Calculated properties

When In_Hf in HfO2 (hafnium oxide) in Pca21, No. 29 (charge 0, spin 1/2, about C1 symmetry, nucleus: Hf with 7 O at 2.04 to 2.22 Å, 2.04 Å from the atom with the most spin) is calculated with PBEsol on HSE06 geometries (remark: a lower, rearranged state exists; the electron may be partly the host's own; the isotropic part lacks core polarization), the ¹⁷⁷Hf Fermi contact hyperfine interaction is -18.3 MHz and the axial part (A∥ − A_iso)/2 of the ¹⁷⁷Hf hyperfine tensor is 0.30 MHz.